Computed values

Crystal & Symmetry & Method & Remark & Energy of formation [eV/atom] \\
\hline
Ta-W-Mo compound Ta₃W₂Mo & P4/mmm & hybrid DFT (HSE06) & - & -0.12 \\
Nb₄C₃N & Cmmm & MACE-MPA-0 (machine-learned potential) & - & -0.68 \\
magnesium scandium tungsten sulfide Mg₂ScWS₆ & R3 & WC & doubtful: it includes the strain energy of another functional's geometry & -1.14 \\
silver aluminum silicide AgAl₄Si & P4/mmm & DFT (PBEsol) & - & 0.03 \\
BaAu2In2 & I4/mmm & DFT (r2SCAN) & - & -0.65 \\
Pb₂ZnSSe₂ & P3m1 & DFT (LDA) & doubtful: it includes the strain energy of another functional's geometry & -0.39 \\
ordered Sr₂Zn₀.₅Cd₀.₅PAs & Pm & hybrid DFT (HSE06) & - & -0.98 \\
Ti2Nb4N3 & Cm & LAK & doubtful: it includes the strain energy of another functional's geometry & -1.15 \\
indium antimonide InSb₂ & P-3m1 & OFR2 & - & 0.00 \\
La-Ni-Ir compound La₄Ni₃Ir & Pm & DFT (r2SCAN) & - & -0.35 \\
A15 V₃Ga & Pm-3n & DFT (PBEsol) & - & -0.21 \\
BaSbSi & P-6m2 & hybrid DFT (HSE06) & doubtful: it includes the strain energy of another functional's geometry & -0.44 \\
lithium barium phosphide Li₂BaP₂ & I4/mmm & DFT (PBEsol) & - & -0.88 \\
Cs₂PoCl₆ & Fm-3m & rMS-RPBEl & - & -1.36 \\
Ti-Zn-Ga compound TiZn₂Ga & P4/mmm & DFT (LDA) & - & -0.39 \\
titanium vanadium germanide TiVGe₄ & F222 & DFT (PBEsol) & - & -0.38 \\
indium niobium oxide InNbO₄ & Cmmm & DFT (r2SCAN) & - & -2.46 \\
Ca-Mg-Au compound CaMg₂Au₂ & I4/mmm & rMS-RPBEl & - & -0.64 \\
ZrTaIr2 & Pm & r2SCAN+SOC & - & -0.79 \\
SbInS₃ & P2₁/m & DFT (PBEsol) & - & -0.44 \\
Cu₃TaS₃Te & R3m & PET-OMat-S (machine-learned potential) & - & -0.55 \\
lithium silver aluminum selenide LiAgAl₂Se₄ & I-4 & DFT (r2SCAN) & - & -1.01 \\
ordered AgHgPSe₃.₅S₀.₅ & P1 & PET-OMAD-S+D3(BJ) (machine-learned potential) & - & -0.12 \\
sodium lithium titanium fluoride NaLiTiF₆ & P312 & RPA@r2SCAN & - & -3.32 \\